DFT results

Crystal & Space group & Case & Theory & Computed electronic band gap [eV] & experimental value \\
\hline
AlGeMn$_2$ & I4mm & +2% uniaxial strain parallel to [110] & optPBE-vdW & 0.00 & - \\
Cd4HgSeTe4 & I-4 & +2.4% uniaxial strain along [110] & HSE & 1.09 & - \\
H$_2$Lu$_2$SeTe & P-6m2 & periodic 1/1 multilayer & WC & 1.34 & - \\
Pt$_2$SrZn$_3$ & P6/mmm & - & MS-PBEl & 0.00 & - \\
BaO$_6$SnW & P312 & lattice fixed to that of BaPtWO$_6$ & DD-RSH-CAM & 5.60 & - \\
At$_2$Br$_3$Cl$_3$Fr$_3$I & Cm & - & r2SCAN+D3(BJ)-ATM & 2.21 & - \\
AgZn2AlO4 & I-42m & - & HSE & 1.92 & - \\
MgPdSi$_2$Sr & F222 & - & SCAN & 0.00 & - \\
LaIr & R-3m & - & HSE & 0.00 & - \\
HfSiO4 & I41/amd & - & HSE & 6.77 & HfSiO4 (amorphous): band gap = 6.0 eV \\
Cu$_2$GaO$_4$Sc & P-3m1 & under an applied pressure of 12 GPa & DD-RSH-CAM & 3.50 & - \\
InSbSe3 & Cmc21 & +3% uniaxial strain along [100], other dimensions held & r2SCAN+D3(BJ) & 0.34 & unstrained InSbSe3 (α, orthorhombic): band gap = 1.1 eV \\
Ga2Al4PNAs4 & Cm & - & DFT-LDA & 0.26 & - \\
Ba$_2$LaN$_2$Nd & P4mm & - & HSE & 0.00 & - \\
CaINSr & R-3m & - & AM05 & 2.12 & - \\
InRbS$_4$Y$_2$ & P-6m2 & (11-20)-plane biaxial strain: +2% & r²SCAN & 2.04 & - \\